First-principles data

DFT-PBEsol gives orthorhombic FeNi2 in Pnma a phonon contribution to the resistivity at T = 300 K along the best-conducting axis of 2.29 μΩ cm, an average phonon-limited current spin polarization of 97 %, an abs(mean current spin polarization), e–ph scattering only of 97 % and a maximum current spin polarization in any direction (electron–phonon scattering only) of 98 %.
DFT-r2SCAN predicts that rhombohedral ScZrN2 in R-3m (spin-orbit: if heavy) has a phonon contribution to the resistivity at T = 300 K along the best-conducting axis of 12.97 μΩ cm, a resistivity anisotropy ρ_max/ρ_min of 1.08, a phonon contribution to the resistivity at 77 K from Ziman's formula with the r2SCAN functional and any spin-orbit coupling (SOC) correction of 0.72 μΩ cm, a temperature coefficient of the phonon-limited resistivity at 300 K (r2SCAN, with any spin-orbit correction) of 0.476 % per K, a r2SCAN Drude scattering time τ of electrons at 300 K, including any SOC correction of 8.6 fs and a r2SCAN plasma energy including any spin-orbit correction of 6.55 eV.
DFT-PBEsol predicts that cubic LiCo2 in Fd-3m has a phonon contribution to the resistivity at T = 300 K along the best-conducting axis of 16.47 μΩ cm, an average phonon-limited current spin polarization of 17 %, an abs(mean current spin polarization), e–ph scattering only of 17 % and a maximum current spin polarization in any direction (electron–phonon scattering only) of 17 %.
DFT-PBEsol predicts that CaRh3Ga2 in P6/mmm has a phonon contribution to the resistivity at T = 300 K along the best-conducting axis of 9.69 μΩ cm, a resistivity anisotropy ρ_max/ρ_min of 9.11, a ρph(77 K) from Ziman's resistivity formula of 5.14 μΩ cm, a temperature coefficient of the phonon-limited resistivity at 300 K of 0.344 % per K, a Drude relaxation time at 300 K of 7.5 fs and a Drude plasma frequency ωp from PBEsol of 5.22 eV.
DFT-r2SCAN gives C54 TiSi2 in Fddd (spin-orbit: if heavy) a phonon contribution to the resistivity at T = 300 K along the best-conducting axis of 10.33 μΩ cm, a resistivity anisotropy ρ_max/ρ_min of 1.13, a phonon contribution to the resistivity at 77 K from Ziman's formula with the r2SCAN functional and any spin-orbit coupling (SOC) correction of 0.73 μΩ cm, a temperature coefficient of the phonon-limited resistivity at 300 K (r2SCAN, with any spin-orbit correction) of 0.424 % per K, a r2SCAN Drude scattering time τ of electrons at 300 K, including any SOC correction of 15.5 fs and a r2SCAN plasma energy including any spin-orbit correction of 5.32 eV.
DFT-PBEsol predicts that trigonal Sc2Mg12N3 in P-3m1 has a phonon contribution to the resistivity at T = 300 K along the best-conducting axis of 8.53 μΩ cm, a resistivity anisotropy ρ_max/ρ_min of 63.86, a ρph(77 K) from Ziman's resistivity formula of 1.51 μΩ cm, a temperature coefficient of the phonon-limited resistivity at 300 K of 0.382 % per K, a Drude relaxation time at 300 K of 19.6 fs and a Drude plasma frequency ωp from PBEsol of 4.44 eV.
DFT-r2SCAN gives orthorhombic Ti3GeO in Cmcm (spin-orbit: if heavy) a phonon contribution to the resistivity at T = 300 K along the best-conducting axis of 37.32 μΩ cm, a resistivity anisotropy ρ_max/ρ_min of 2.28, a phonon contribution to the resistivity at 77 K from Ziman's formula with the r2SCAN functional and any spin-orbit coupling (SOC) correction of 4.37 μΩ cm, a temperature coefficient of the phonon-limited resistivity at 300 K (r2SCAN, with any spin-orbit correction) of 0.411 % per K, a r2SCAN Drude scattering time τ of electrons at 300 K, including any SOC correction of 12.0 fs and a r2SCAN plasma energy including any spin-orbit correction of 2.92 eV.
DFT-PBEsol gives trigonal LiCa2C12As in P-3m1 a phonon contribution to the resistivity at T = 300 K along the best-conducting axis of 4.86 μΩ cm, a resistivity anisotropy ρ_max/ρ_min of 14.31, a ρph(77 K) from Ziman's resistivity formula of 0.59 μΩ cm, a temperature coefficient of the phonon-limited resistivity at 300 K of 0.607 % per K, a Drude relaxation time at 300 K of 35.2 fs and a Drude plasma frequency ωp from PBEsol of 4.44 eV.